H_i in amorphous InGaZnO4 with a low mass density of 5.53 g/cm³, sample #7, 168 atoms | HISS (remark: a learned potential made the glass; not checked against measurements) | charge transition level ε(+1/-1) below the CBM using the lowest-energy site of each charge state (-1 state restricted to the hydride) -0.23 eV | defect level +1/-1 below EC (positive = below the CBM), with each charge state at its minimum-energy site -0.05 eV